DFT results

Calculations on the (10-1) surface of TiNb2C2 [C2/c] with r2SCAN meta-GGA yield a workfunction of 3.84 eV.
With r2SCAN meta-GGA, we obtain for the (150) surface of LaNiAg [Cmcm] (no spin) a workfunction of 2.91 eV.
With r2SCAN meta-GGA, we obtain for the (2 0 1) surface plane of tau-manganese aluminum a workfunction of 4.33 eV.
With r2SCAN meta-GGA, we obtain for the (1 1 0) surface plane of antiperovskite La<sub>3</sub>SnN a workfunction of 2.26 eV.
With r2SCAN meta-GGA, we obtain for the (0 0 1) surface plane of Fe<sub>2</sub>Al<sub>3</sub> [#139] a workfunction of 3.28 eV.
Calculations on the (21-30) surface of Y3SiN2 [P63/mmc] with DFT (PBEsol) yield a workfunction of 2.43 eV.
With r²SCAN+rVV10, we obtain for the (102) surface of SrInBi2 [P4/nmm] a workfunction of 3.56 eV.
With r2SCAN meta-GGA, we obtain for the (12-33) surface of Fe7Ni2 [P-3m1] a workfunction of 4.19 eV.
Calculations on the (130) surface of La2Au5Ge3 [Ibam] with r2SCAN meta-GGA yield a workfunction of 4.14 eV.
Calculations on the (2 0 -1) surface plane of IrB<sub>2</sub> (iridium diboride) [#12] with r2SCAN meta-GGA yield a workfunction of 4.52 eV.
With r2SCAN meta-GGA, we obtain for the (1 1 2) surface plane of Mn<sub>3</sub>Fe<sub>3</sub>Cu<sub>2</sub> [#47] a workfunction of 4.63 eV.
With r2SCAN meta-GGA, we obtain for the (1 0 -3) surface plane of HfTa<sub>7</sub>Nb<sub>8</sub>C<sub>16</sub> [#2] a workfunction of 3.56 eV.
Calculations on the (110) surface of Ba [Im-3m] with r²SCAN+rVV10 yield a workfunction of 2.46 eV. Measurements on Ba (bcc, Im-3m) find a work function of 2.5 eV (photoelectric).
Calculations on the (0001) surface plane of LiB (lithium monoboride) [#166] with r²SCAN+rVV10 yield a workfunction of 2.36 eV.
Calculations on the (001) surface of ScSnTe3 [P21/m] with r2SCAN meta-GGA yield a workfunction of 5.50 eV.
With r2SCAN meta-GGA, we obtain for the (1 0 1) surface plane of Sc<sub>2</sub>NiIr<sub>5</sub>B<sub>2</sub> [#127] (without spin polarization) a workfunction of 3.93 eV.
With r2SCAN meta-GGA, we obtain for the (110) surface of CrAl7 [Fm-3m] a workfunction of 4.06 eV.
With r2SCAN meta-GGA, we obtain for the (2 0 -1) surface plane of U<sub>2</sub>Pt<sub>3</sub>Al [#12] a workfunction of 3.00 eV.
Calculations on the (1 1 1) surface plane of CrB-type vanadium monoboride with r2SCAN meta-GGA yield a workfunction of 4.65 eV.
With r2SCAN meta-GGA, we obtain for the (1 0 0) surface plane of RuB<sub>4</sub> (ruthenium tetraboride) [#59] a workfunction of 5.04 eV.
With r2SCAN meta-GGA, we obtain for the (21-30) surface plane of C14 Nb<sub>2</sub>Ni<sub>3</sub>Si a workfunction of 4.28 eV.
Calculations on the (2 1 3) surface plane of Y<sub>3</sub>PtAg<sub>2</sub> [#123] with r2SCAN meta-GGA yield a workfunction of 3.16 eV.
With r2SCAN meta-GGA, we obtain for the (1 1 1) surface plane of La<sub>2</sub>Zn<sub>3</sub>Ga<sub>5</sub> [#115] a workfunction of 3.88 eV.
Calculations on the (130) surface of CaPtCd2 [Cmcm] with r2SCAN meta-GGA yield a workfunction of 3.63 eV.
With r2SCAN meta-GGA, we obtain for the (0 1 3) surface plane of ZrMoMn [#74] a workfunction of 4.07 eV.
Calculations on the (0 2 1) surface plane of LaRuSn<sub>2</sub> [#63] with r2SCAN meta-GGA yield a workfunction of 3.45 eV.
Calculations on the (1 0 1) surface plane of ZrAu [#123] with r2SCAN meta-GGA yield a workfunction of 4.11 eV.
Calculations on the (11-22) surface plane of Zr<sub>5</sub>TiN<sub>6</sub> [#193] with r2SCAN meta-GGA yield a workfunction of 3.61 eV.
With r2SCAN meta-GGA, we obtain for the (1 1 0) surface plane of NbOs [#221] a workfunction of 4.30 eV.
With r2SCAN meta-GGA, we obtain for the (1 0 0) surface plane of Mg<sub>2</sub>Ru<sub>5</sub>B<sub>4</sub> [#55] a workfunction of 4.37 eV.
With r²SCAN+rVV10, we obtain for the (1 1 1) surface plane of Hf<sub>2</sub>In [#140] a workfunction of 4.08 eV.
Calculations on the (0 1 0) surface plane of YMg<sub>2</sub>Pt [#63] with r2SCAN meta-GGA yield a workfunction of 2.91 eV.